Within r²SCAN, a tantalum–magnesium defect pair (Ta_Hf–Mg_Hf) in m-hafnium oxide (charge -1, atom: O with 1 Ta at 1.99 Å, 1 Hf at 2.03 Å and 1 Mg at 2.04 Å, 2.0 Å from the defect) is found to have a QTAIM atomic charge of O in the ground state of -1.27 e and an O Bader charge variation ΔQ with respect to the perfect lattice of 0.02 e.
A surface O atom (bonded to W of the adsorbate; 4.6 Å above the adsorbate-free surface's top heavy atom) beside reacted WCl6 (split into Cl5OW (with O from the slab, on Al) and Cl (on Al)) on clean α-Al2O3(0001) (at a coverage of 0.73/nm²) was studied in r²SCAN on r²SCAN+rVV10 geometries (remark: other products may be lower; less sure, as electrons probably drifted into a level that the hole pulls down), where its Bader charge of O with the core hole (hole charge included) equals -0.47 e.
Within r²SCAN on r²SCAN+rVV10 geometries, a surface O atom (bonded to Si, and to B of the adsorbate; 1.2 Å below the adsorbate-free surface's top heavy atom) beside reacted BCl3 (split into BCl2 (on O) and CH3Cl (with CH3 from the slab, with no bond to the surface)) on α-cristobalite SiO2(101) slab carrying 4.9 OCH3 per nm² of surface (at a coverage of 0.61/nm²) (remark: other products may be lower) is found to have an atoms-in-molecules (AIM) charge on O in the ground state of -1.61 e and a Bader charge of O with the core hole (hole charge included) of -0.92 e.
Y on La's site next to a vacancy of O in hexagonal La2O3 [P-3m1] (charge -2, on the O site with 6 La at 2.73 Å) was studied in r²SCAN (remark: leaves out electrons in basins with no nucleus), where its Bader charge of one O atom 3.3 Å from the defect center (higher value of the 2 types at that distance) equals -1.38 e, its O Bader charge (one atom, 3.6 Å from the defect center) equals -1.41 e, its O Bader charge (one atom, 3.7 Å from the defect center) equals -1.38 e, its La Bader charge (one atom, 4.2 Å from the defect center) equals 1.95 e, its O Bader charge (one atom, 4.2 Å from the defect center) equals -1.38 e and its net Bader charge of one lanthanum atom located 4.3 Å from the center of the defect, for the lower-valued of 2 kinds of site there equals 1.93 e.
Within r²SCAN, O trapped at a vacancy of N in TiTaN2 [I41/amd] (O next to 3 Ta and 3 Ti and 2 N) (remark: the real crystal is probably full of vacancies, unlike this ideal one) is found to have a QTAIM atomic charge q(O) of -1.44 e and a volume of the O atom's Bader basin of 11.1 Å³.
Within r²SCAN on r²SCAN+rVV10 geometries, an O atom (bonded to 2 Ge of the surface) of reacted O3 (split into O (on Ge) and O2 (on Ge)) on Ge(100)-(2×1) slab with one OH at the same end of every dimer in a row and one H at the opposite end (at a coverage of 0.78/nm²) (remark: other products may be lower) is found to have an atoms-in-molecules (AIM) charge on O in the ground state of -1.24 e, a Bader charge of O with the core hole (hole charge included) of -0.76 e and a gain in QTAIM electron population of the adsorbate due to the core hole (exaggerates the charge transfer) of 0.51.
A surface O atom (bonded to Si, and to Si of the adsorbate; level with the adsorbate-free surface's top heavy atom) beside the adsorbed product of the step O-H* + Si2Cl6 → O-Si(SiCl3)Cl2* + HCl (SiCl3 = trichlorosilyl) on Si0.5Ge0.5(100) with Si–OH and Ge–H on every dimer, alternating sides along the dimer row (at a coverage of 0.82/nm²) was studied in r²SCAN on r²SCAN+rVV10 geometries (remark: one random arrangement of the alloy; the product may have lower forms), where its atoms-in-molecules (AIM) charge on O in the ground state equals -1.64 e and its Bader charge of O with the core hole (hole charge included) equals -0.96 e.
Within r²SCAN on r²SCAN+rVV10 geometries, an O atom (bonded to C, and to 3 Co of the surface) of intact adsorbed acetone on clean (0001) surface of cobalt (at a coverage of 1.19/nm²) is found to have an atoms-in-molecules (AIM) charge on O in the ground state of -1.13 e, a Bader charge of O with the core hole (hole charge included) of -0.75 e and a gain in QTAIM electron population of the adsorbate due to the core hole (exaggerates the charge transfer) of 0.77.
A surface O atom (bonded to Cu, and to C and Al of the adsorbate; 1.1 Å above the adsorbate-free surface's top heavy atom) beside reacted AlMe2Cl (split into CH3AlCl (on Cu and O) and CH3O (with O from the slab, with no bond to the surface)) on clean Cu2O(111) slab (at a coverage of 0.81/nm²) was studied in r²SCAN on r²SCAN+rVV10 geometries (remark: another termination may be more stable; the surface is metastable, as it has a lower form; other products may be lower), where its atoms-in-molecules (AIM) charge on O in the ground state equals -1.32 e and its Bader charge of O with the core hole (hole charge included) equals -0.79 e.
Within r²SCAN, Zr on Sc's site next to Zr on Sc's site in cubic Sc2O3 [Ia-3] (charge -2, on the Sc site with 6 O at 2.08 to 2.16 Å) is found to have an O Bader charge (one atom, 1.4 Å from the defect center) of -1.39 e, an O Bader charge (one atom, 2.6 Å from the defect center) of -1.39 e, a Sc Bader charge (one atom, 2.7 Å from the defect center) of 1.98 e, a ⟨q_Bader⟩ over 3 O atoms at 2.8 Å from the defect centre of -1.38 e, a ⟨q_Bader⟩ over 2 O atoms at 2.9 Å from the defect centre of -1.42 e and a Sc Bader charge (one atom, 2.9 Å from the defect center) of 1.91 e.
A titanium–fluorine defect pair (Ti_Hf–F_O) in tetragonal hafnium silicate [I4_1/amd, tetragonal] (charge state +1) was studied in r²SCAN, where its ⟨q_Bader⟩ over 2 O atoms at 3.4 Å from the defect centre equals -1.48 e, its ⟨q_Bader⟩ over 2 O atoms at 3.8 Å from the defect centre equals -1.48 e, its Si Bader charge (one atom, 4.0 Å from the defect center) equals 3.19 e and its O Bader charge (one atom, 4.9 Å from the defect center) equals -1.46 e.
Within r²SCAN on r²SCAN+rVV10 geometries, an O atom (bonded to O, and to 2 Cu of the surface; one of 2 alike) of intact adsorbed O3 on clean (100) surface of copper (at a coverage of 0.99/nm²) (remark: at best metastable, as a reacted form is lower) is found to have an atoms-in-molecules (AIM) charge on O in the ground state of -0.56 e, a Bader charge of O with the core hole (hole charge included) of -0.39 e and a gain in QTAIM electron population of the adsorbate due to the core hole (exaggerates the charge transfer) of 0.70.
A surface O atom (bonded to H, and to Zr of the adsorbate; accepting an H bond from O, donating an H bond to O; 1.5 Å below the adsorbate-free surface's top heavy atom) beside the adsorbed product of the step O-H* + O-Zr(NMe2)3* → (O)2Zr(NMe2)2* + HNMe2 (earlier: Zr(NMe2)4 binds at O-H and loses NMe2 as HNMe2) on am-InGaZnO4 with a surface OH concentration of 6.9 per nm² (at a coverage of 0.86/nm²) was studied in r²SCAN on r²SCAN+rVV10 geometries (remark: one small patch, and a learned potential made the glass; the surface is metastable, as it has a lower form; the product may have lower forms), where its atoms-in-molecules (AIM) charge on O in the ground state equals -1.39 e and its Bader charge of O with the core hole (hole charge included) equals -0.88 e.
Within r²SCAN on r²SCAN+rVV10 geometries, an O atom (bonded to O, and to 2 Pt of the surface) of intact adsorbed O2 on bare Pt(111) (coverage 0.94 per nm²) is found to have an atoms-in-molecules (AIM) charge on O in the ground state of -0.36 e, a Bader charge of O with the core hole (hole charge included) of -0.32 e and a gain in QTAIM electron population of the adsorbate due to the core hole (exaggerates the charge transfer) of 0.89.
A hydrogen–germanium defect pair (H_i–Ge_Y) in cubic yttrium oxide (charge +2, on the Y site with 6 O at 2.25 to 2.33 Å, atom: O with 1 H at 0.99 Å, 3 Y at 2.28 to 2.33 Å and 1 O at 2.61 Å, 1.0 Å from the defect) was studied in r²SCAN, where its QTAIM atomic charge of O in the ground state equals -1.42 e and its O Bader charge variation ΔQ with respect to the perfect lattice equals 0.05 e.
An O atom (in C2H6InO; bonded to C and In; accepting an H bond from O) of the adsorbed product of the step O-InMe2* + H2O2 → O-InMe(OMe)* + H2O (earlier: InMe3 binds at O-H and loses Me as CH4) on hydroxylated (111) surface of bixbyite-type In2O3 with a bridging OH coverage of 3.4 nm⁻² (at a coverage of 0.56/nm²) was studied in r²SCAN on r²SCAN+rVV10 geometries (remark: the product may have lower forms), where its atoms-in-molecules (AIM) charge on O in the ground state equals -1.21 e, its Bader charge of O with the core hole (hole charge included) equals -0.71 e and its gain in QTAIM electron population of the adsorbate due to the core hole (exaggerates the charge transfer) equals 0.19.